amorphous Ga-Zn oxide (Ga:Zn = 2:1), O atom (bonded to 2 Ga and 1 Zn at 1.85 to 1.96 Å), defect-free, quenched sample 4 by HSE06 on r2SCAN geometries (remark: such values missed their lab check; a learned potential made the glass) → C_Q(¹⁷O) 5.43 MHz
amorphous 1:4:1 indium-gallium-zinc oxide, O atom (bonded to 2 Ga and 1 Zn at 1.84 to 2.08 Å), pristine structure from quench run 4 by HSE06 on r2SCAN geometries (remark: such values missed their lab check; a learned potential made the glass) → C_Q(¹⁷O) 5.25 MHz